Computed values

| crystal | space group | system | theory | remark | result | expt. |
|---|---|---|---|---|---|---|
| GaSb | Pa-3 | (001) surface, 7.5 Å film | DFT (PBE) | - | IP 4.40 eV | GaSb (F-43m): ionisation energy = 4.76 eV |
| CaCo2As2 (100) | #139 | 4.0 Å film | DFT (PBE) | - | workfunction 4.61 eV | - |
| ZrHfO4 | #13 | - | HSE06@PBE | - | theoretical direct band gap 6.169 eV | - |
| Nb5Sb4 | #87 | - | DFT (PBE) | - | density of states within about 0.2 eV of the Fermi energy 0.463 states/eV per atom | - |
| Si3C2Ge | P3m1 | As substituting for Ge, 1 in 4 | r2SCAN meta-GGA | doubtful: it includes the strain energy of another functional's geometry | substitution energy 1.18 eV | - |
| WSeTe | P-3m1 | sheet, 1 layer | PBE+D3(BJ) | doubtful | IP 5.25 eV | - |
| Ti4O5 (100) | #87 | 10.0 Å film | DFT-LDA | doubtful: it includes the strain energy of another functional's geometry | surface energy 1.81 J m-2 | - |
| Cd6Se3TeS2 | #8 | - | DFT (PBEsol) | - | direction-averaged hole mass mh (harmonic mean) 0.174 mₑ; mixing enthalpy with respect to R3m Cd2SeTe and R3m Cd2SeS -0.936 meV atom⁻¹ | - |